Simulation summary

Crystal, Symmetry, System, Functional, Remark, Result
monoclinic LaYO3, "C2/m, monoclinic", -, DFT-PBE, doubtful: it includes the strain energy of another functional's geometry, energy of formation -3.39 eV/atom
In6As4SbP, Cm, -, PW91, doubtful: it includes the strain energy of another functional's geometry, energy of formation -0.22 eV/atom
TaNbC, P3m1, -, LAK, -, density of states within about 0.4 eV of the Fermi level 0.270 states/eV per atom
trigonal InGaAlAs3, "P3m1, trigonal", "neutral missing As atom (VAs) (next to 3 Al and 1 In), 24-atom cell, chemical potentials of the pure elements", DFT-PBE, doubtful: it includes the strain energy of another functional's geometry, defect formation energy 3.02 eV
(001)-oriented orthorhombic MgAg2 surface, "Immm, orthorhombic", 4.4 Å slab, DFT-PBE, doubtful: it includes the strain energy of another functional's geometry, surface energy 0.91 J/m2
tetragonal ordered Al0.5Ga0.5As, "I-4m2, tetragonal", "Si substituting for Al (SiAl), site fraction 1/8", DFT-HSE06, doubtful, net spin moment of the cell 0.000 μB; largest spin moment on one atom 0.000 μB
tetragonal HfGeO4, "I41/a, tetragonal", "neutral O interstitial (O_i), 24-atom simulation cell", HSE06@PBE, -, theoretical widest gap near the Fermi level 5.868 eV; theoretical gap between filled and empty levels 5.868 eV
cubic Nb2Cd3P4, "P-43m, cubic", -, DFT-PBEsol, -, density of states within about 0.4 eV of the Fermi level 0.570 states/eV per atom